Computed values

crystal & system & theory & remark & mean energy of the second-lowest majority-spin Ta d level in the conduction band (above the valence band edge) [eV] & bottom of the second-lowest majority-spin Ta d level in the conduction band (above the valence band edge) [eV] & top of the second-lowest majority-spin Ta d level in the conduction band (above the valence band edge) [eV] & filling of the second-lowest majority-spin Ta d level in the conduction band [%] & share on Ta of the second-lowest majority-spin Ta d level in the conduction band [%] \\
\hline
β-phase Ga2O3 (C2/m) doped on Ga sites to Ta/(Ta + Ga) = 2.5 at.% (9.5×10²⁰ Ta atoms/cm³) & periodic array of neutral dopants, site beside 6 O, at the undoped r2SCAN lattice, no spin-orbit coupling & LAK on r²SCAN geometries & not checked against measurements & 4.91 & 4.83 & 5.03 & 0.0 & 72 \\
Ta-doped InGaZnO4 (R3m, 25% of Zn sites substituted, 3.1×10²¹ cm⁻³) & crystal with Ga and Zn in separate layers, periodic array of neutral dopants, at the undoped r2SCAN lattice, site symmetry m, no spin-orbit coupling & DFT (r2SCAN) & not checked against measurements; another form is close in energy, and other methods may prefer it; the valence band edge is ill-defined & 4.24 & 3.75 & 4.58 & 13 & 53 \\